{"compound": "tBuNH2 adsorbed on bare TiN(100)", "system": "coverage 0.86 × 10¹⁴ cm⁻², molecular state", "method": "vdW-DF2", "shortest N-Ti bond length between adsorbate and surface [Å]": 2.41}